PbTl₂S₂ [P3̄m1]
functional: r2SCAN+rVV10
highest NQR line (S): 0.507 MHz

RbAg4Cu3F12 [Im-3]
functional: r2SCAN+U
highest NQR line (Cu): 33.9 MHz
field gradient Vzz (F): -8.45 ×10²¹ V/m²
field gradient's asymmetry (F): 0.65

Fr2KSbI6 [Fm-3m]
functional: r2SCAN+rVV10
highest NQR line (I): 180 MHz

Sr2NiTiO6 [Fm-3m]
functional: r2SCAN+U
highest NQR line (O): 2.35 MHz

PuYRa₂O₆ [Fm3̄m]
functional: r2SCAN+U
highest NQR line (O): 0.209 MHz

Cs2SrPbCl6 [Fm-3m]
functional: r2SCAN+rVV10
highest NQR line (Cl): 4.10 MHz

Mg₂YAs₂ [P3̄m1]
functional: r2SCAN
highest NQR line (As): 0.466 MHz

Rb2CaGeI6 [Fm-3m]
functional: r2SCAN+rVV10
highest NQR line (I): 142 MHz

Cs2CaPuO6 [Fm-3m]
functional: r2SCAN
highest NQR line (O): 1.04 MHz

Ba2ScSnO6 [Fm-3m]
functional: r2SCAN
highest NQR line (O): 0.547 MHz

AlLiNa₂H₆ [Fm3̄m]
functional: r2SCAN
highest NQR line (H): 0.039 MHz

Cs2LiCeBr6 [Fm-3m]
functional: r2SCAN+U
highest NQR line (Br): 27.2 MHz

Cs2NaVCl6 [Fm-3m]
functional: r2SCAN+U+rVV10
highest NQR line (Cl): 9.63 MHz

Ga₂Co₃CrV₂ [Pn3̄m]
functional: r2SCAN
highest NQR line (Ga): 5.30 MHz

spinel Rh₂CuS₄
functional: r2SCAN
highest NQR line (S): 0.543 MHz

TaRhBa₂O₆ [Fm3̄m]
functional: r2SCAN
highest NQR line (O): 1.55 MHz

ZrAg₂TeO₆ [Fm3̄m]
functional: r2SCAN
highest NQR line (O): 1.91 MHz

Fr₂AgCmCl₆ [Fm3̄m]
functional: r2SCAN+rVV10
highest NQR line (Cl): 5.31 MHz

Y₃LiGeS₇ [P6₃]
functional: r2SCAN
highest NQR line (Ge): 0.997 MHz

Tl₃SeO₄F [P4̄3m]
functional: r2SCAN
highest NQR line (O): 3.13 MHz
field gradient Vzz (F): 0.00 ×10²¹ V/m²

IrAgRb₂Cl₆ [Fm3̄m]
functional: r2SCAN+rVV10
highest NQR line (Cl): 21.5 MHz

NdBa₂SbO₆ [Fm3̄m]
functional: r2SCAN
highest NQR line (O): 1.06 MHz

NpInK₂O₆ [Fm3̄m]
functional: r2SCAN
highest NQR line (O): 1.20 MHz

PtLaSr₂O₆ [Fm3̄m]
functional: r2SCAN
highest NQR line (O): 1.43 MHz